DFT results

m-HfO₂, P replacing O (P_O), 3-coordinate O site, mean O–Hf bond length 2.08 Å, spin-only moments 0 μB (charge +7) and 1 μB (charge +6) by DD-r2SCAN (remark: it has rearranged away from the named sites; one charge is never the lowest (negative U); an unsure charge correction) -> total mass-weighted distortion ΔQ (+7/+6) 3.86 amu^½ Å, largest single-atom relaxation between charge states +7 and +6 0.51 Å